Computed values

When P substituting for Si at the coincidence interface of Pnma NiSi(010) with Ta-terminated WC-type TaN(0001) (one solute atom per 1.42 nm², matched at 5:19 surface cells, rotated by 7.4°, TaN strained by 3.5% and -3%) is calculated with r²SCAN (remark: not checked against measurements; an idealized interface, with no sites tried inside the TaN; the host has moments that may be an artifact; the conductor would break within itself first), the free-surface segregation energy from a substitutional site in bulk NiSi (negative if bound) (solute on the TaN fracture surface) is -1.08 eV.